Relaxed structures from a DFT study of C on Al's site next to C on Al's site in Al2O3 (R-3c)

They can include metastable forms, forms that only their symmetry keeps from distorting, and reference structures, such as a clean host or a free molecule. Many lattices were held, and may come from another functional. Learned potentials proposed many of the starting structures, and made any amorphous part.

A supercell with the defect (30 Al, 2 C and 48 O atoms, charge -2), relaxed in r2SCAN:
80
Lattice="4.7596 8.2438 0 9.5191 0 0 4.7596 -2.7479 -8.6642" pbc="T T T"
Al 9.753 0.04 -8.538
Al 14.285 0.134 -8.426
Al 16.679 4.105 -8.381
Al 11.903 4.165 -8.406
O 8.17 -0.014 -7.838
O 8.176 2.836 -7.688
O 12.673 5.613 -7.711
O 10.503 -1.378 -7.602
O 12.643 -0.097 -7.579
O 10.316 1.522 -7.633
O 14.845 1.582 -7.634
O 12.763 2.802 -7.586
O 10.285 4.103 -7.587
O 15.017 4.064 -7.573
O 17.486 5.637 -7.572
O 5.817 -1.019 -7.296
Al 11.924 1.414 -6.741
Al 14.162 5.54 -6.725
C 7.713 0.274 -6.646
Al 9.608 5.503 -6.602
C 6.566 -0.274 -6.351
Al 9.431 2.741 -6.395
Al 11.874 -1.413 -6.256
Al 14.395 2.704 -6.271
O 8.462 1.019 -5.7
O 8.952 -1.582 -5.363
O 3.962 -1.521 -5.364
O 11.154 0.097 -5.417
O 13.295 1.378 -5.394
O 11.071 2.607 -5.425
O 8.753 4.141 -5.41
O 13.54 4.18 -5.424
O 15.794 5.442 -5.41
O 6.365 2.63 -5.285
O 10.862 5.408 -5.308
O 6.109 0.014 -5.158
Al 9.513 -0.134 -4.57
Al 7.135 4.079 -4.59
Al 11.879 4.139 -4.616
Al 4.526 -0.04 -4.459
Al 7.008 1.367 -4.141
Al 11.816 1.401 -4.126
Al 14.287 5.464 -4.124
Al 9.537 5.447 -4.038
O 8.025 0.014 -3.297
O 10.181 1.257 -3.291
O 7.881 2.797 -3.275
O 12.586 2.849 -3.267
O 12.618 5.369 -3.251
O 3.201 0.019 -3.219
O 5.426 1.239 -3.206
O 5.69 4.121 -3.233
O 10.431 4.083 -3.181
O 7.868 5.361 -3.235
O 15.019 6.975 -3.208
O 10.171 6.958 -3.149
Al 4.723 2.752 -2.463
Al 9.503 2.735 -2.394
Al 7.134 6.857 -2.375
Al 11.896 6.864 -2.422
Al 7.145 4.135 -1.957
Al 4.796 -0.004 -1.87
Al 9.535 0.013 -1.938
Al 11.901 4.128 -1.911
O 4.108 4.034 -1.183
O 13.367 6.909 -1.151
O 6.452 -0.101 -1.065
O 1.638 -0.049 -1.057
O 4.093 1.509 -1.127
O 6.318 2.73 -1.113
O 8.779 4.017 -1.125
O 6.411 5.631 -1.098
O 11.18 5.623 -1.082
O 8.588 6.871 -1.1
O 8.857 1.491 -1.041
O 11.013 2.734 -1.035
Al 4.741 5.545 -0.294
Al 7.222 1.347 -0.207
Al 2.511 1.381 -0.191
Al 9.51 5.528 -0.209

A supercell with the defect (30 Al, 2 C and 48 O atoms, charge -2), relaxed in HSE06:
80
Lattice="4.7596 8.2438 0 9.5191 0 0 4.7596 -2.7479 -8.6642" pbc="T T T"
Al 9.753 0.041 -8.535
Al 14.285 0.136 -8.425
Al 16.679 4.107 -8.38
Al 11.903 4.166 -8.406
O 8.172 -0.02 -7.832
O 8.181 2.84 -7.692
O 12.675 5.613 -7.715
O 10.506 -1.379 -7.602
O 12.644 -0.097 -7.579
O 10.318 1.524 -7.633
O 14.843 1.586 -7.634
O 12.762 2.804 -7.587
O 10.286 4.107 -7.586
O 15.018 4.065 -7.572
O 17.487 5.637 -7.571
O 5.822 -1.009 -7.289
Al 11.925 1.414 -6.743
Al 14.162 5.539 -6.727
C 7.716 0.268 -6.641
Al 9.603 5.499 -6.596
C 6.563 -0.268 -6.356
Al 9.435 2.745 -6.4
Al 11.873 -1.414 -6.254
Al 14.395 2.705 -6.27
O 8.457 1.009 -5.708
O 8.955 -1.586 -5.362
O 3.961 -1.524 -5.364
O 11.154 0.097 -5.418
O 13.292 1.379 -5.395
O 11.07 2.607 -5.426
O 8.752 4.136 -5.411
O 13.539 4.179 -5.424
O 15.795 5.44 -5.409
O 6.364 2.631 -5.282
O 10.857 5.404 -5.304
O 6.106 0.02 -5.164
Al 9.513 -0.136 -4.571
Al 7.136 4.078 -4.59
Al 11.878 4.137 -4.616
Al 4.525 -0.041 -4.462
Al 7.004 1.366 -4.14
Al 11.815 1.4 -4.126
Al 14.288 5.463 -4.123
Al 9.539 5.446 -4.032
O 8.025 0.014 -3.3
O 10.181 1.257 -3.291
O 7.879 2.796 -3.275
O 12.584 2.849 -3.267
O 12.617 5.368 -3.251
O 3.202 0.018 -3.221
O 5.425 1.24 -3.205
O 5.69 4.121 -3.231
O 10.43 4.081 -3.178
O 7.868 5.36 -3.234
O 15.02 6.975 -3.208
O 10.172 6.959 -3.148
Al 4.721 2.752 -2.464
Al 9.501 2.734 -2.394
Al 7.135 6.858 -2.377
Al 11.898 6.864 -2.423
Al 7.144 4.134 -1.955
Al 4.798 -0.004 -1.868
Al 9.537 0.014 -1.938
Al 11.9 4.128 -1.909
O 4.106 4.033 -1.184
O 13.368 6.91 -1.155
O 6.454 -0.101 -1.065
O 1.64 -0.048 -1.058
O 4.094 1.508 -1.127
O 6.317 2.73 -1.111
O 8.778 4.016 -1.124
O 6.41 5.632 -1.099
O 11.181 5.623 -1.081
O 8.589 6.871 -1.101
O 8.858 1.491 -1.041
O 11.013 2.734 -1.033
Al 4.74 5.546 -0.3
Al 7.224 1.348 -0.206
Al 2.515 1.382 -0.193
Al 9.51 5.529 -0.209

A supercell with the defect (30 Al, 2 C and 48 O atoms, charge -2), relaxed in PBEsol:
80
Lattice="4.7596 8.2438 0 9.5191 0 0 4.7596 -2.7479 -8.6642" pbc="T T T"
Al 9.751 0.04 -8.541
Al 14.284 0.131 -8.425
Al 16.68 4.103 -8.377
Al 11.905 4.164 -8.404
O 8.158 0.005 -7.849
O 8.167 2.823 -7.682
O 12.667 5.62 -7.706
O 10.499 -1.379 -7.604
O 12.641 -0.1 -7.578
O 10.316 1.522 -7.633
O 14.861 1.578 -7.631
O 12.771 2.801 -7.581
O 10.281 4.098 -7.589
O 15.015 4.066 -7.573
O 17.487 5.637 -7.571
O 5.819 -1.021 -7.294
Al 11.924 1.412 -6.741
Al 14.163 5.541 -6.726
C 7.715 0.28 -6.646
Al 9.612 5.508 -6.609
C 6.564 -0.28 -6.351
Al 9.426 2.736 -6.387
Al 11.874 -1.412 -6.256
Al 14.395 2.703 -6.271
O 8.46 1.021 -5.703
O 8.936 -1.578 -5.365
O 3.962 -1.522 -5.363
O 11.157 0.1 -5.418
O 13.299 1.379 -5.393
O 11.07 2.607 -5.425
O 8.757 4.146 -5.408
O 13.542 4.178 -5.423
O 15.786 5.443 -5.416
O 6.371 2.624 -5.29
O 10.871 5.421 -5.314
O 6.121 -0.005 -5.147
Al 9.514 -0.131 -4.571
Al 7.134 4.08 -4.593
Al 11.877 4.141 -4.619
Al 4.528 -0.04 -4.456
Al 7.014 1.365 -4.14
Al 11.817 1.403 -4.122
Al 14.284 5.466 -4.122
Al 9.536 5.447 -4.042
O 8.029 0.017 -3.291
O 10.178 1.256 -3.294
O 7.883 2.799 -3.276
O 12.587 2.852 -3.267
O 12.618 5.37 -3.25
O 3.2 0.024 -3.21
O 5.427 1.235 -3.207
O 5.694 4.123 -3.237
O 10.436 4.085 -3.186
O 7.865 5.362 -3.237
O 15.017 6.974 -3.208
O 10.164 6.956 -3.144
Al 4.728 2.752 -2.469
Al 9.507 2.736 -2.396
Al 7.133 6.857 -2.376
Al 11.892 6.864 -2.424
Al 7.146 4.135 -1.957
Al 4.791 -0.004 -1.864
Al 9.531 0.012 -1.936
Al 11.906 4.128 -1.909
O 4.115 4.036 -1.188
O 1.636 -0.05 -1.056
O 6.451 -0.104 -1.065
O 4.092 1.513 -1.125
O 6.319 2.724 -1.122
O 8.781 4.018 -1.124
O 6.414 5.629 -1.095
O 11.18 5.622 -1.082
O 8.585 6.869 -1.096
O 13.362 6.907 -1.147
O 8.86 1.492 -1.038
O 11.01 2.731 -1.041
Al 4.742 5.545 -0.29
Al 7.221 1.346 -0.211
Al 2.505 1.384 -0.192
Al 9.513 5.526 -0.21

A supercell with the defect (30 Al, 2 C and 48 O atoms, charge -2), relaxed in RPBE:
80
Lattice="4.7596 8.2438 0 9.5191 0 0 4.7596 -2.7479 -8.6642" pbc="T T T"
Al 9.751 0.039 -8.541
Al 14.286 0.133 -8.425
Al 16.681 4.103 -8.374
Al 11.905 4.164 -8.402
O 8.153 0.017 -7.856
O 8.159 2.817 -7.678
O 12.663 5.62 -7.699
O 10.493 -1.378 -7.602
O 12.645 -0.096 -7.577
O 10.319 1.519 -7.632
O 14.874 1.578 -7.631
O 12.77 2.8 -7.581
O 10.281 4.101 -7.59
O 15.018 4.071 -7.572
O 17.491 5.634 -7.571
O 5.815 -1.03 -7.298
Al 11.924 1.412 -6.74
Al 14.16 5.541 -6.724
C 7.712 0.284 -6.648
Al 9.616 5.51 -6.611
Al 9.423 2.734 -6.385
Al 11.874 -1.412 -6.256
C 6.567 -0.284 -6.349
Al 14.397 2.703 -6.272
O 8.464 1.03 -5.698
O 8.924 -1.578 -5.365
O 3.96 -1.519 -5.364
O 11.153 0.096 -5.419
O 13.305 1.379 -5.395
O 11.067 2.611 -5.425
O 8.757 4.143 -5.407
O 13.54 4.173 -5.424
O 15.788 5.444 -5.416
O 6.376 2.624 -5.297
O 10.88 5.427 -5.319
O 6.126 -0.017 -5.141
Al 9.512 -0.133 -4.572
Al 7.134 4.08 -4.594
Al 11.877 4.141 -4.622
Al 4.527 -0.039 -4.456
Al 7.017 1.366 -4.141
Al 11.816 1.403 -4.122
Al 14.282 5.466 -4.123
Al 9.539 5.447 -4.045
O 8.025 0.017 -3.29
O 10.179 1.259 -3.296
O 7.886 2.794 -3.277
O 12.588 2.848 -3.268
O 12.618 5.374 -3.252
O 3.196 0.024 -3.211
O 5.431 1.239 -3.207
O 5.69 4.121 -3.239
O 10.432 4.085 -3.187
O 7.867 5.366 -3.238
O 15.019 6.969 -3.209
O 10.166 6.951 -3.142
Al 4.726 2.752 -2.469
Al 9.507 2.736 -2.395
Al 7.133 6.856 -2.375
Al 11.892 6.864 -2.423
Al 7.146 4.136 -1.957
Al 4.793 -0.004 -1.863
Al 9.531 0.012 -1.937
Al 11.905 4.128 -1.909
O 4.113 4.041 -1.19
O 6.45 -0.1 -1.065
O 1.633 -0.046 -1.055
O 4.089 1.509 -1.125
O 6.323 2.724 -1.121
O 8.779 4.023 -1.123
O 6.411 5.626 -1.094
O 11.179 5.618 -1.081
O 8.589 6.871 -1.093
O 13.366 6.907 -1.145
O 8.86 1.489 -1.036
O 11.013 2.731 -1.042
Al 4.74 5.545 -0.287
Al 7.222 1.346 -0.21
Al 2.503 1.382 -0.191
Al 9.516 5.526 -0.209
